1. Sn2PbGe3Te6 (P1, triclinic): SevenNet-l3i5 (machine-learned potential) formation energy -0.2 eV/atom
2. ordered Zr0.5Ti0.5V5 (C2/m, monoclinic): r2SCAN+SOC formation energy 0.1 eV/atom
3. TaCu2Al3 (P4/mmm, tetragonal): PET-OMat-S (machine-learned potential) formation energy -0.2 eV/atom
4. BSbO4 (F-43m): MACE-MPA-0 (machine-learned potential) formation energy -1.5 eV/atom
5. SrMgO2 (I4_1/amd, tetragonal): DFT (r2SCAN) formation energy -2.8 eV/atom
6. NbSi3C4 (P3m1, trigonal): DFT (r2SCAN) formation energy -0.1 eV/atom
7. Pt2AgGa (I4/mmm, tetragonal): RPA@r2SCAN formation energy -0.3 eV/atom
8. RbMgAgTe2 (I-4m2, tetragonal): PBEsol+SOC (remark: doubtful: it includes the strain energy of another functional's geometry) formation energy -0.7 eV/atom